GGA-PBEsol predicts that B2Be2MgO6 (space group #58) has a mean distance from Be to its 6 nearest neighbours of 1.904 Å.